DFT results

the gas-phase ligand exchange CuI + Si2H6 → CuH + SiH3SiH2I | ωB97X-D3(BJ) | ΔS_rxn at 298 K and 1 bar: 6.1 J/(mol K) | ΔZPE_rxn: -6.8 kJ mol⁻¹
bimolecular oxidative-addition reaction between IrH(PF₃)₃(g) and H₂(g) producing IrH₃(PF₃)₃(g) | ωB97X-D3(BJ) | ΔS_rxn at 298 K and 1 bar: -134.6 J/(mol K) | ΔZPE_rxn: 19.5 kJ mol⁻¹